Calculated properties

Crystal & Symmetry & Case & Functional & Remark & Mean atomic volume [A^3/atom] \\
\hline
Ge$_5$C$_3$ & Cm, No. 8 & +2% biaxial strain in the (001) plane & GGA-PBEsol & - & 14.6 \\
NbAu & Pmma, No. 51 & - & r²SCAN & - & 17.3 \\
AgInSiS$_4$ & I$\bar{4}$, No. 82 & - & r²SCAN & - & 22.8 \\
Ta2PdSi2 & Immm & - & GGA-PBEsol & - & 14.9 \\
Sn2Ge2Te5Se3 & P1 & - & r²SCAN & doubtful: it relaxed to a cell whose proportions differ from the given one's by over 8% & 34.5 \\
Zn$_3$HgS$_2$Se$_2$ & C2, No. 5 & - & r²SCAN & - & 22.6 \\
Zr$_2$CoNi & P2$_1$/m, No. 11 & -1% biaxial strain in the (001) plane & EAM (force field) & doubtful: it relaxed to a cell whose proportions differ from the given one's by over 8% & 15.9 \\
RbH$_2$SI & Pmma, No. 51 & - & mBEEF & - & 34.8 \\